Calculated properties

low-density amorphous InGaZnO₄ (4.75 g/cm³), H atom (neighbours Ga at 1.59 Å (which has 3 O), In at 2.25 Å (4 O); nearest O at 2.66 and 2.77 Å) at an O vacancy holding one H (charge 0; as H on metal; the missing O was bonded to 2 In and 1 Ga; nearest metals Ga at 1.6 Å, In at 2.3 Å, In at 3.2 Å, Ga at 3.3 Å and In at 3.6 Å) / r²SCAN (remark: not checked against measurements; a learned potential made the glass; this form is never the stable one in HSE06) / isotropic hyperfine constant A_iso of ¹H 7.1 MHz / ¹H A-tensor principal value (smallest by absolute value) 5.8 MHz / ¹H hyperfine interaction along the principal axis of second-strongest coupling 6.6 MHz / ¹H A-tensor principal value (largest by absolute value) 8.9 MHz